Simulation summary

r2SCAN predicts that cubic Cl6Cs2PTl [Fm-3m] has a magnetic moment of 0.00 μB per atom.
r2SCAN predicts that tetragonal BCGdNi [P4/nmm] has a magnetic moment of 1.76 μB per atom.
r2SCAN predicts that tetragonal Sn [P43212] has a magnetic moment of 0.00 μB per atom.
r2SCAN gives rhombohedral Li2NbO6Ru [R3] a magnetic moment of 0.00 μB per atom.
r2SCAN+rVV10 predicts that monoclinic ClF3O2P2 [P21] has a magnetic moment of 0.00 μB per atom.
r2SCAN predicts that monoclinic Lu2Pt2Y [C2/m] has a magnetic moment of 0.00 μB per atom.
r2SCAN gives tetragonal Ca2KN6 [I4/mmm] a magnetic moment of 0.00 μB per atom.
r2SCAN predicts that A15 V3Ge [Pm-3n] (remark: the magnetic order is undecided) has a magnetic moment of 0.12 μB per atom.